crystal & space group & system & method & remark & specific surface energy [J m-2] \\
\hline
YNiF$_{5}$ (110) & C2/c, monoclinic & 10.1 Å film & PET-OMat-S (machine-learned potential) & not the ground state & 0.83 \\
BaZrO$_{3}$ (BZO) & R$\bar{3}$c, rhombohedral & (11$\bar{2}$0) surface plane, 11.8 Å film & r²SCAN & - & 1.32 \\
V$_{4}$W$_{3}$Mn (110) & P4/mmm, tetragonal & 10.6 Å film & HSE & doubtful: it includes the strain energy of another functional's geometry & 3.33 \\
Rh$_{2}$AgSn$_{4}$ (10$\bar{1}$1) & R$\bar{3}$m, rhombohedral & 10.9 Å film & r2SCAN+D3(BJ) & - & 1.15 \\
AlB$_{3}$P$_{2}$As$_{2}$ (11$\bar{2}$0) & P3m1, trigonal & 8.4 Å film & HSE & doubtful: it includes the strain energy of another functional's geometry & 0.58 \\
Y$_{2}$Pt$_{2}$In (100) & P4/mbm, tetragonal & 15.4 Å film & HSE & doubtful: it includes the strain energy of another functional's geometry & 1.44 \\
AgHg$_{2}$AlS$_{4}$ (100) & I$\bar{4}$2m, tetragonal & 8.6 Å film & GGA-PBEsol & - & 0.40 \\
Ti4Co3Pd & R-3m & (11-20) surface, 8.5 Å film & EAM (force field) & - & 1.58 \\